Simulation summary

| compound | functional | remark | base-10 logarithm of the forward reaction rate constant in s⁻¹ at 200 °C | base-10 logarithm of the forward reaction rate constant in s⁻¹ at 300 °C | base-10 logarithm of the forward reaction rate constant in s⁻¹ at 400 °C |
|---|---|---|---|---|---|
| reaction Mo(HN(CH3)2)N* → MoN* + HN(CH3)2* on Mo/N-terminated β-Mo2N(001) | harmonic transition-state theory on rev-vdW-DF2 | this method missed its lab check on barriers; the program warned about an electronic state | 1.8 | 3.8 | 5.2 |